Within DD-PBE0, the chlorine-on-oxygen substitutional defect in Ga2O3 (amorphous) (Ga–O bond distances of 1.86, 1.86 and 1.91 Å at this oxygen site before the defect is introduced) (remark: a learned potential made the glass; not checked against measurements; one site in one model) is found to have a reaction energy of filling the O vacancy (negative if favourable) (from ½Cl2, charge 0 when empty and +1 when filled, Fermi level at the conduction band minimum) of 0.01 eV and a reaction energy of filling the O vacancy (negative if favourable) (from ½Cl2, charge +2 when empty and +1 when filled, Fermi level at the conduction band minimum) of -3.87 eV.